DFT results

Q: What does HSE06 on r²SCAN geometries give for an In atom (bonded to 5 O; 3.90 Å from the defect) at interstitial H (charge -1; as H on metal; nearest metals Zn at 1.6 Å, Zn at 1.8 Å, In at 2.7 Å, Zn at 3.2 Å and Zn at 3.6 Å) in amorphous InGaZnO4 (cooled at 270 K/ps) (remark: such values missed their lab check, which had only other elements; a learned potential made the glass; the structure isn't a minimum in HSE06; usually not the lowest form at this charge)?
A: The QCC C_Q for In-115 is -249 MHz.